Computed values

ωB97X-D3(BJ) run on bimolecular gas-phase insertion step SiHCl + NiCl2 → Ni(SiHCl2)Cl finished: Ni-Cl distance (reacting bond in the first reactant) = 2.07 Å, Ni-Cl Mayer bond order (reacting bond in the first reactant) = 1.15, Hirshfeld charge on the Ni in the first reactant = 0.41 e
ωB97X-D3(BJ) run on the gas-phase protolysis NiCl2 + (CH3)2NNH2 → Ni(CH3N(CH3)NH)Cl + HCl finished: Ni-Cl distance (reacting bond in the first reactant) = 2.07 Å, Ni-Cl Mayer bond order (reacting bond in the first reactant) = 1.15, Hirshfeld charge on the Ni in the first reactant = 0.41 e, H-N distance (reacting bond in the second reactant) = 1.01 Å, H-N Mayer bond order (reacting bond in the second reactant) = 0.99